1. film of tetragonal NbAs(101) on zircon-type GdVO4(100): r2SCAN+rVV10 with HSE06 band edges (remark: this method failed a lab check: a barrier's change between two metals on one substrate; 4f levels left out) electron barrier height 0.448 eV, hole barrier height 4.01 eV
2. film of fcc Al(110) on monoclinic GaTe(20-1): r2SCAN+rVV10 with HSE06 band edges (remark: this method failed a lab check: a barrier's change between two metals on one substrate) electron barrier height 0.646 eV, hole barrier height 1.00 eV [lab value: Al on GaTe: Schottky barrier for holes 0.72 eV ((0001) face, laterally homogeneous contact)]
3. film of hexagonal Ti(10-10) on tetragonal Ba4As2O(101), lattice match 4: r2SCAN+rVV10 with HSE06 band edges (remark: this method failed a lab check: a barrier's change between two metals on one substrate) electron barrier height -0.275 eV, hole barrier height 1.41 eV
4. GaN covered by Al0.6Si0.4O1.7: r2SCAN with hybrid band edges (remark: a learned potential made the glass; this method failed a lab check: barrier for electrons) electron tunneling barrier 3.38 eV
5. interface between Sb(0001) and LiF(001) (rock salt type): r2SCAN+rVV10 with HSE06 band edges electron barrier height 6.86 eV
6. monolayer HfS2 on NbS2: r2SCAN+rVV10 with HSE06 band edges (remark: this method failed a lab check: a barrier's change between two contacts, against spectra) electron barrier height 1.28 eV, hole barrier height 0.769 eV
7. film of monoclinic Pt5Se4(001) on tetragonal CdZnTe2(100) [zincblende (110)]: r2SCAN+rVV10 with HSE06 band edges (remark: this method failed a lab check: a barrier's change between two metals on one substrate) electron barrier height 1.03 eV, hole barrier height 0.497 eV
8. amorphous Si0.5Ta0.5O1.93N0.21 on 4H-SiC: r2SCAN with hybrid band edges (remark: a learned potential made the glass; this method failed a lab check: barrier for electrons) electron tunneling barrier 0.927 eV